Computed values

## α-PbO2-type GeO2
r²SCAN results
crystallographic density Dx: 6.35 g/cm^3
ΔE vs. competing phases: 36 meV atom⁻¹
cohesive energy per atom: 4.97 eV per atom
measured: GeO2 (phase not stated): cohesive energy = 5.01 eV per atom (heats of formation); GeO2 (tetragonal, P42/mnm): density = 6.239 g/cm³ (298 K)

## orthorhombic BaPtAl2 (Cmcm)
r²SCAN results
crystallographic density Dx: 6.55 g/cm^3
ΔE vs. competing phases: -47 meV atom⁻¹
cohesive energy per atom: 4.58 eV per atom
electronic density of states at the Fermi level N(EF): 0.54 per eV per atom

## orthorhombic Cs2TlVO4 (Imm2)
r²SCAN results
crystallographic density Dx: 5.35 g/cm^3
ΔE vs. competing phases: -16 meV atom⁻¹
cohesive energy per atom: 4.58 eV per atom

## monoclinic Rb2TeO3 (P21/c)
r²SCAN results
crystallographic density Dx: 4.29 g/cm^3
ΔE vs. competing phases: 8 meV atom⁻¹
cohesive energy per atom: 3.65 eV per atom

## tetragonal Ru2TiSb (I4/mmm)
r²SCAN results
crystallographic density Dx: 9.98 g/cm^3
ΔE vs. competing phases: 92 meV atom⁻¹
cohesive energy per atom: 5.43 eV per atom
electronic density of states at the Fermi level N(EF): 0.40 per eV per atom

## Ga2AlO2 (P-3m1)
r2SCAN+rVV10 results
crystallographic density Dx: 5.47 g/cm^3
cohesive energy per atom: 5.04 eV per atom
electronic density of states at the Fermi level N(EF): 0.128 per eV per atom

## orthorhombic KTe3 (Amm2)
r2SCAN+rVV10 results
crystallographic density Dx: 5.04 g/cm^3
cohesive energy per atom: 2.54 eV per atom
electronic density of states at the Fermi level N(EF): 0.268 per eV per atom

## monoclinic AgPO3 (P21/c)
r2SCAN+rVV10 results
crystallographic density Dx: 4.83 g/cm^3
ΔE vs. competing phases: 9 meV atom⁻¹
cohesive energy per atom: 4.78 eV per atom

## triclinic Rb12Zr6AsF33 (P1)
r²SCAN results
crystallographic density Dx: 3.93 g/cm^3
ΔE vs. competing phases: 26 meV atom⁻¹
cohesive energy per atom: 4.97 eV per atom

## trigonal Ga2PSCl (P3m1)
r2SCAN+D4 results
crystallographic density Dx: 3.56 g/cm^3
ΔE vs. competing phases: 37 meV atom⁻¹

## CaZn2Al2 (I4/mmm)
r²SCAN results
crystallographic density Dx: 3.93 g/cm^3
cohesive energy per atom: 2.78 eV per atom
electronic density of states at the Fermi level N(EF): 0.34 per eV per atom

## hexagonal KHfS2 (P63/mmc)
PBE results
crystallographic density Dx: 5.30 g/cm^3
ΔE vs. competing phases: 58 meV atom⁻¹
cohesive energy per atom: 4.79 eV per atom
electronic density of states at the Fermi level N(EF): 0.54 per eV per atom

## tetragonal YbCu2Si2 (I4/mmm)
r²SCAN results
crystallographic density Dx: 7.63 g/cm^3
ΔE vs. competing phases: -82 meV atom⁻¹
cohesive energy per atom: 4.37 eV per atom
electronic density of states at the Fermi level N(EF): 0.52 per eV per atom

## tetragonal Mg2TiNiH6 (P4/mmm)
r2SCAN+rVV10 results
crystallographic density Dx: 3.35 g/cm^3
ΔE vs. competing phases: 101 meV atom⁻¹
cohesive energy per atom: 3.03 eV per atom
electronic density of states at the Fermi level N(EF): 0.16 per eV per atom

## triclinic InSn2F5 (P-1)
r²SCAN results
crystallographic density Dx: 4.64 g/cm^3
cohesive energy per atom: 3.91 eV per atom

## tetragonal Ru2OsIr3Be2 (P4/mmm)
r²SCAN results
crystallographic density Dx: 16.68 g/cm^3
ΔE vs. competing phases: 57 meV atom⁻¹
cohesive energy per atom: 6.47 eV per atom
electronic density of states at the Fermi level N(EF): 0.62 per eV per atom

## orthorhombic InOI (Pmmn)
vdW-DF3-opt2 results
crystallographic density Dx: 5.87 g/cm^3
ΔE vs. competing phases: 32 meV atom⁻¹

## hexagonal Zr2ZnC (P63/mmc)
PBEsol results
crystallographic density Dx: 6.51 g/cm^3
electronic density of states at the Fermi level N(EF): 0.85 per eV per atom

## orthorhombic MgCuP (Pnma)
r2SCAN+rVV10 results
crystallographic density Dx: 4.52 g/cm^3
ΔE vs. competing phases: -21 meV atom⁻¹
cohesive energy per atom: 3.68 eV per atom

## Be2B3P7O24 (P2/c)
r2SCAN+rVV10 results
crystallographic density Dx: 2.98 g/cm^3
ΔE vs. competing phases: 22 meV atom⁻¹
cohesive energy per atom: 5.84 eV per atom

## monoclinic TeCl (Cm)
r2SCAN+D4 results
crystallographic density Dx: 4.37 g/cm^3

## cubic Yb3AlN (Pm-3m)
r²SCAN results
crystallographic density Dx: 8.67 g/cm^3
ΔE vs. competing phases: -18 meV atom⁻¹
cohesive energy per atom: 3.75 eV per atom
electronic density of states at the Fermi level N(EF): 3.07 per eV per atom

## trigonal BiSI (P3m1)
r2SCAN+rVV10 results
crystallographic density Dx: 6.23 g/cm^3
ΔE vs. competing phases: 44 meV atom⁻¹
cohesive energy per atom: 2.82 eV per atom
measured: BiSI (paraelectric phase I, Pnma): density = 6.6 g/cm³

## cubic NbW (Pm-3m)
r²SCAN results
crystallographic density Dx: 13.68 g/cm^3
cohesive energy per atom: 7.23 eV per atom
electronic density of states at the Fermi level N(EF): 0.58 per eV per atom

## TlAlS2 (C2/c)
r2SCAN+rVV10 results
crystallographic density Dx: 5.00 g/cm^3
ΔE vs. competing phases: -54 meV atom⁻¹
cohesive energy per atom: 4.11 eV per atom

## cubic LiIn2AlF6 (Fm-3m)
r²SCAN results
crystallographic density Dx: 4.69 g/cm^3
ΔE vs. competing phases: 90 meV atom⁻¹
cohesive energy per atom: 4.38 eV per atom

## Cs4TaP3 (Immm)
r2SCAN+rVV10 results
crystallographic density Dx: 4.02 g/cm^3
ΔE vs. competing phases: 160 meV atom⁻¹
cohesive energy per atom: 3.25 eV per atom

## orthorhombic CaGaAl (Pnma)
r²SCAN results
crystallographic density Dx: 3.53 g/cm^3
ΔE vs. competing phases: 0 meV atom⁻¹
cohesive energy per atom: 3.32 eV per atom
electronic density of states at the Fermi level N(EF): 0.25 per eV per atom

## rhombohedral Nb2HTe4 (R3m)
PBE results
crystallographic density Dx: 6.66 g/cm^3
ΔE vs. competing phases: -59 meV atom⁻¹
cohesive energy per atom: 4.16 eV per atom
electronic density of states at the Fermi level N(EF): 0.51 per eV per atom

## tetragonal Th2O2Te (I4/mmm)
r²SCAN results
crystallographic density Dx: 9.96 g/cm^3
cohesive energy per atom: 6.86 eV per atom
electronic density of states at the Fermi level N(EF): 0.604 per eV per atom

## ScHfI6 (R-3)
r2SCAN+rVV10 results
crystallographic density Dx: 5.05 g/cm^3
ΔE vs. competing phases: 26 meV atom⁻¹
cohesive energy per atom: 3.63 eV per atom
electronic density of states at the Fermi level N(EF): 0.15 per eV per atom

## monoclinic Hg9O2 (C2/m)
r2SCAN+rVV10 results
crystallographic density Dx: 12.90 g/cm^3
ΔE vs. competing phases: 45 meV atom⁻¹
cohesive energy per atom: 1.25 eV per atom
electronic density of states at the Fermi level N(EF): 0.18 per eV per atom